First-principles data

Ba<sub>2</sub>Zn<sub>5</sub>Ge (Cmcm) by r2SCAN meta-GGA -> average QTAIM charge of Ba 1.18 e, average QTAIM charge of Zn -0.25 e, average QTAIM charge of Ge -1.08 e
Ti<sub>2</sub>FeNi (P4/mmm) by r2SCAN meta-GGA -> average QTAIM charge of Ti 1.28 e, average QTAIM charge of Fe -1.24 e, average QTAIM charge of Ni -1.32 e
Y<sub>8</sub>Ni<sub>2</sub>Ru (C2/m) by r2SCAN meta-GGA -> average QTAIM charge of Y 1.10 e, average QTAIM charge of Ni -2.67 e, average QTAIM charge of Ru -3.42 e
ThPtAl4Ge2 (R-3m) by r2SCAN meta-GGA -> average QTAIM charge of Th 1.69 e, average QTAIM charge of Pt -4.58 e, average QTAIM charge of Al 1.88 e, average QTAIM charge of Ge -2.31 e
CoNi<sub>5</sub>Ir<sub>6</sub> (Immm) by r2SCAN meta-GGA -> average QTAIM charge of Co 0.57 e, average QTAIM charge of Ni 0.30 e, average QTAIM charge of Ir -0.35 e
In2NpCl6 (P42/mnm) by r2SCAN+U -> average QTAIM charge of In 0.85 e, average QTAIM charge of Np 2.35 e, average QTAIM charge of Cl -0.68 e
Pd<sub>8</sub>SnSb<sub>2</sub> (C2/m) by r2SCAN meta-GGA -> average QTAIM charge of Pd -0.25 e, average QTAIM charge of Sn 0.81 e, average QTAIM charge of Sb 0.61 e
La<sub>3</sub>Mg<sub>9</sub>Ag<sub>2</sub> (Immm) by r2SCAN meta-GGA -> average QTAIM charge of La 0.88 e, average QTAIM charge of Mg 0.26 e, average QTAIM charge of Ag -2.50 e
Sc3Ni2Zn3 (P-62m) by r2SCAN meta-GGA -> average QTAIM charge of Sc 1.51 e, average QTAIM charge of Ni -1.35 e, average QTAIM charge of Zn -0.60 e
Hg<sub>2</sub>Sn<sub>3</sub>S<sub>8</sub> (C2/m) by r2SCAN+rVV10 -> average QTAIM charge of Hg 0.57 e, average QTAIM charge of Sn 1.69 e, average QTAIM charge of S -0.78 e
BaLa2MnN4 (Cmcm) by r2SCAN meta-GGA -> average QTAIM charge of Ba 1.39 e, average QTAIM charge of La 1.82 e, average QTAIM charge of Mn 1.39 e, average QTAIM charge of N -1.60 e
Ti<sub>5</sub>MnCo<sub>6</sub> (Cmmm) by r2SCAN meta-GGA -> average QTAIM charge of Ti 1.34 e, average QTAIM charge of Mn 0.33 e, average QTAIM charge of Co -1.17 e